Calculated properties

Ag at the Σ13 (320)[001] symmetric tilt grain boundary in fcc Cu, X_Cu substitutional at the GB, distance to GB plane 1.3 Å, one X atom per 0.69 nm²
functional: r2SCAN
remark: this method missed its lab check
segregation energy from a substitutional site in bulk Cu (negative if bound): -0.19 eV